Computed values

According to DFT (PBEsol), the Pd-decorated Mo(110)–bcc Ta(110) coincidence interface (1 solute per 0.63 nm², 9:8 surface unit cell match, twist angle 19.5°, Ta strain 1.1% and 1.1%) (remark: the same calculation in r2SCAN missed its lab check; an idealized interface, with no sites tried inside the Ta; an atom of the conductor has entered the other material) has a Rice-Wang change in the work of separation per solute atom (negative if embrittling) (solute on the Mo fracture surface) of -1.24 eV.